PBE in a virtual crystal run on unstrained W–20Mo–10Re (remark: counted from the easy core) finished: energy of the hard core = 111 meV per b